Calculated properties

formula, space group, method, remark, enthalpy of mixing ΔH_mix with respect to pure Fm-3m copper and Fm-3m iron [meV per atom]
CuFe, P4/mmm, SevenNet-l3i5 (machine-learned potential), doubtful: the cell and its end members may not have kept one structure, 114.2